Calculated properties

With PBEsol, we obtain for MgHgSeTe (space group R3m, No. 160) (remark: doubtful: the gap is so narrow that the bands may be inverted) a hole mass (harmonic mean over directions) of 0.078 m_e.
With revTPSS, we obtain for TaSSe (space group P-6m2, No. 187) (lattice parameters set to MoSSe values) a density of states within about 0.2 eV of the Fermi level of 0.912 states/eV per atom.